Calculated properties

formula  space group  case  functional  result
Hf3ZrSi4Se4  I4mm  -  PET-OMAD-S+D3(BJ) (machine-learned potential)  bulk modulus 128 GPa
Pt₅S₂Se₈  P3̄m1, trigonal  point defect Pt_Se× (site 2 of 4), 45-atom simulation cell  PBE+D3(BJ)  density of states within about 0.4 eV of the Fermi level 0.222 states/eV per atom
hexagonal LiO  -  point defect P_O, substitution level 1/16  r²SCAN  net spin moment of the cell 1 μB; largest spin moment on one atom 0.320 μB
NbPS(001) slab  Immm, orthorhombic  film 12.0 angstroms in thickness  PBE  work function 5.1 eV